Computed values

## low-density amorphous InGaZnO4 (5.24 g/cm³), Zn atom (neighbours O at 1.93, 1.95 and 2.03 Å; H at 1.85 Å; nearest metal In at 2.96 Å; 1.85 Å from the defect) at an O vacancy holding one H (charge +1; as H on metal; the missing O was bonded to 1 In and 2 Zn; nearest metals In at 1.9 Å, Zn at 2.2 Å, Zn at 2.3 Å, Zn at 3.3 Å and In at 4.1 Å)
LAK ΔSCF on r²SCAN geometries results
remark: not checked against measurements; a learned potential made the glass; includes a lasting rearrangement of the glass; without the cell's charged background, about 0.2 eV higher per unit of positive charge
core-level Zn 2p binding-energy shift (relative to its element's mean in the defect-free film): 0.12 eV